DFT results

| formula | space group | system | theory | remark | electron band mass [m_0] |
|---|---|---|---|---|---|
| ordered Ti0.5Zr0.5S2 | P3m1, no. 156 | +0.75% uniaxial strain along [11-20] | WC | doubtful: the gap is so narrow that the bands may be inverted | 0.97 |